Calculated properties

VHfSe₄ (space group P2₁/m, no. 11); rVV10; magnetic moment per atom: 0.19 μB/atom